Calculated properties

DFT-HSE06 gives polar orthorhombic (Pca21) ZrO2 with N on 1.56% of the anion sites and F on 1.56% of the anion sites (stress-free, Zr32O62NF cell, single domain, axis 1 the long one and 3 along the polarization as counted from fluorite) (remark: not checked against measurements) an elastic constant C44 of 88 GPa, an elastic constant C55 of 82 GPa and an elastic constant C66 of 120 GPa. RPBE ΔSCF on r²SCAN+rVV10 geometries predicts that a Cl atom (bonded to Si, and to Ru of the surface; one of 2 alike) of intact adsorbed Si2Cl6 on pristine Ru(0001) (coverage 0.99 per nm²) (remark: not checked against measurements; at best metastable, as a reacted form is lower) has a core-level Cl 2p3/2 binding-energy shift (relative to Cl bonded to Si in gaseous Si2Cl6, after adding the adsorbate-free surface's work function) of -1.21 eV.